Simulation summary

| formula | space group | theory | Hg–neighbour distance averaged over the 10 closest atoms [angstrom] |
|---|---|---|---|
| HgAg$_{7}$Sc$_{2}$Y$_{2}$ | P1, No. 1 | PBEsol | 2.971 |